Simulation summary

Task: estimate the HSE06 on r2SCAN geometries result for an O atom (bonded to 4 Zn; 3.00 Å from the defect) at an O vacancy holding one H (charge +1; as H on metal; the missing O was bonded to 4 Zn; nearest metals Zn at 1.9 Å, Zn at 1.9 Å, Zn at 2.1 Å, Zn at 2.6 Å and Zn at 3.2 Å) in amorphous In-Zn-O with In:Zn = 1:5 (remark: such values missed their lab check; a learned potential made the glass).
Answer: ¹⁷O quadrupolar coupling constant C_Q 1.65 MHz

Task: estimate the CCSD(T)//ωB97X-D3(BJ) result for the gas-phase protolysis of the aluminum complex Al(CH$_3$CH(CH$_3$)O)(CH$_3$)$_2$ by N$_2$H$_4$ to give Al(CH$_3$CH(CH$_3$)O)(NH$_2$NH)(CH$_3$) + CH$_4$ (remark: the same calculation in ωB97M-V missed its lab check on activation energies).
Answer: enthalpy of the singlet transition state relative to the separated reactants at 298 K 24.3 kJ mol⁻¹

Q: What does HSE06 give for Ti on Al's site next to interstitial H in wurtzite AlN (space group P63mc) (charge +1, spin 1/2, about Cs symmetry, nucleus: Al with 4 N at 1.87 to 1.89 Å, 3.16 Å from the atom with the most spin, mean of 2 alike) (remark: this charge is never the stable one)?
A: The quadrupole coupling constant C$_Q$(²⁷Al) is -2.25 MHz, the electric field gradient asymmetry parameter is 0.20, the Voronoi atomic spin population ρ is 0.004 electrons, the site-projected net spin of s character (PAW sphere) is 0.001 electrons and the p contribution to the site's PAW-sphere spin magnetisation is 0.002 electrons.

Task: estimate the ωB97X-D3(BJ) result for the oxo-transfer reaction Ru(CH$_2$CHCHCH$_2$)(CO)$_2$ + N$_2$O → RuO(CH$_2$CHCHCH$_2$)(CO)$_2$ + N$_2$ in the gas phase.
Answer: entropy of the singlet transition state relative to the separated reactants at 298 K and 1 bar -139.5 J/(mol K) and change in zero-point energy on going from the free reactants to the singlet transition state -7.0 kJ mol⁻¹

Q: What does rev-vdW-DF2 give for the band of the Ga-O stretch of OH bonded to Ga (the lower in wavenumber of 2 such; one mode per cell) at the reacting site after the step O-H* + O-AlMe2* → (O)2AlMe* + CH4 (earlier: AlMe3 monomer binds at O-H and loses Me as CH4) on a-InGaZnO$_4$ surface at a coverage of 6.9 OH/nm² (1.2 nm² supercell) (remark: such values missed their lab check in r2SCAN+rVV10; one small patch, and a learned potential made the glass; the product may have lower forms)?
A: The vibrational frequency in the harmonic approximation is 588 cm⁻¹.

Q: What does HSE06 on r2SCAN geometries give for an O atom (neighbours In at 2.05 Å (which has 3 O), In at 2.10 Å (6 O), In at 2.19 Å (6 O); 3.58 Å from the defect) at an O vacancy with one H 2.7 Å away (charge 0; as H on metal; the missing O was bonded to 2 In and 2 Zn; the metals nearest to the vacant site are In at 2.0 Å, Zn at 2.0 Å, In at 2.2 Å, Zn at 2.7 Å and Ga at 3.6 Å) in amorphous phase of In-Ga-Zn-O with 5:1:6 cation stoichiometry (remark: a learned potential made the glass; this form is never the stable one in HSE06)?
A: The spin-up minus spin-down s-electron count in the atomic PAW sphere is 0.005 electrons and the p spin population ρ$_p$ inside the atom's PAW sphere is 0.066 electrons.

Task: estimate the HSE06-D3(BJ)//r2SCAN+rVV10 with a ωB97M-V cluster correction result for the reaction PCl3(g) → PCl2* + Cl* (dissociative adsorption) at the two atoms of one dimer (bare Ge and bare Ge) on otherwise H-passivated Ge(001)-2×1 surface (surface cell area 2.56 nm²) (remark: r2SCAN+rVV10 missed its lab check on barriers; a higher saddle may lie on the way).
Answer: E$_a$ (relative to the adsorbed state) 0.85 eV, TS energy vs. separated reactants -0.04 eV, reverse barrier 2.44 eV and effective energy barrier (largest climb from any state to any later state on the path) 0.85 eV

Task: estimate the r2SCAN+rVV10 result for antipolar orthorhombic (Pbca) Hf$_{0.5}$Zr$_{0.5}$O$_2$ doped with 12.5 cat.% Ce (polar-phase (111) in-plane lattice, ε$_∥$ = -2%, this phase in its lowest-energy epitaxial orientation, single quasirandom Hf$_{14}$Zr$_{14}$Ce$_4$O$_{64}$ supercell).
Answer: effective coordination number (ECN) of O 3.4 and d$_{mean}$(O), bond length 2.143 angstrom

Task: estimate the RPBE result for O located at the Σ5 (001) twist grain boundary of fcc Al (0.80 nm² per solute atom) (remark: the same calculation in r2SCAN missed its lab check).
Answer: segregation energy at the most stable site, relative to an interstitial site in bulk Al (negative = favorable segregation) -0.15 eV

Task: estimate the HSE06 on r2SCAN geometries result for an H on metal at an O vacancy holding one H (charge -1; with two electrons trapped on metals) in amorphous phase of In-Ga-Zn-O with 1:1:2 cation stoichiometry (remark: such values missed their lab check, which had only other elements; a learned potential made the glass; most sites may ionize in a larger cell; some sites include a lasting rearrangement of the glass; most sites are probably less stable than at charge +1).
Answer: absolute ²H quadrupole coupling constant C_Q, averaged over 29 sites 0.064 MHz, minimum magnitude of the ²H quadrupolar coupling constant C_Q over 29 sites 0.032 MHz, max. absolute ²H QCC (C_Q, 29 sites) 0.101 MHz, 1σ width of the distribution of ²H quadrupolar coupling (C_Q) magnitudes over 29 sites 0.019 MHz, mean ²H abs(C_Q), 8 sites bonded to 1 Ga and 1 Zn 0.078 MHz and mean ²H abs(C_Q), 5 sites bonded to 1 In and 1 Zn 0.065 MHz

Q: What does r2SCAN ΔSCF on r2SCAN+rVV10 geometries give for a C atom (bonded to 2 H, C and Al, and to Hf of the surface) of intact adsorbed AlEt3 on bare monoclinic HfO2(001) (coverage 0.95 per nm²) (remark: not checked against measurements; the surface is metastable, as it has a lower form; at best metastable, as a reacted form is lower)?
A: The C 1s binding energy minus that of C with bonds to 2 H, C and Al in triethylaluminium vapour is -0.02 eV, the ΔE$_{IS}$(C 1s) relative to C bonded to 2 H, C and Al in gaseous AlEt3 is 1.41 eV and the final-state effect on the C 1s core-level binding-energy shift relative to C bonded to 2 H, C and Al in gas-phase Al(C2H5)3 is -1.43 eV.

Task: estimate the r²SCAN result for a Ge-for-Y substitution paired with a N-for-O substitution in bixbyite yttrium sesquioxide (charge -2, C1 symmetry, local vibrational mode: the only one, mainly a stretch of Ge-N) (remark: its lab check passed, but had no case like this).
Answer: vibrational frequency in the harmonic approximation 701 cm⁻¹ and harmonic frequency ω with nitrogen-15 substituted for the defect's nitrogen-14 atom 682 cm⁻¹